Simulation summary

formula  space group  case  functional  remark  result
MgSc2GeO6(010) surface  P2_1/c  10.6 Å thick layer  r²SCAN  -  conduction band minimum below the vacuum level 3.04 eV
HfZrC2  R-3m  neutral Zr-on-Hf antisite, 28-atom cell, from the pure elements  PET-OMAD-S (machine-learned potential)  -  defect formation energy 0.16 eV
Zr4CN  Cmmm  -  GGA-PBEsol  -  ΔEf -1.03 eV atom⁻¹
NiCu2  Immm  (010) surface, 7.2 Å film  GGA-PBEsol  doubtful: it includes the strain energy of another functional's geometry  γ_surf 2.40 J m⁻²